At the TASK on r2SCAN geometries level, bulk InSb (F-43m) in which 6.25% of the antimony sites are occupied by sulfur (impurity density 9.0×10²⁰ cm⁻³) (periodic array of neutral dopants, at the undoped r2SCAN+rVV10 lattice, no spin-orbit coupling) (remark: not checked against measurements) shows a Fermi energy referenced to the CBM (RBA, dopant-free host, same electron density) of 1.122 eV and a Fermi-level density of states N(E_F) for the same number of electrons in rigid host bands of 4.5e+21 per eV per cm³.